Simulation summary

compound  space group  case  theory  calculated band gap [eV]
Ni3CuPdSc  R3m  -  HSE06  0.00
TaYN2  R-3m  (10-10) face, 4.6 Å film  HSE06  0.00
Sn2BaRb2Se4  C2/m  -  HSE06  1.16
Zr8Ir5RhCo2  Cm  -  r2SCAN  0.00
Hf4InC2Sb  P-6m2  (11-20) surface, 8.3 Å film  HSE06  0.00
Nb2Te  P4/nmm  -  HSE06+D3(BJ)  0.00
ordered PtSe1.5Te0.5  Pm  2D slab, 1 layer  rVV10  0.84
Zr2HfS6  P-31m  2D slab, 1 layer  HSE06+D3  2.04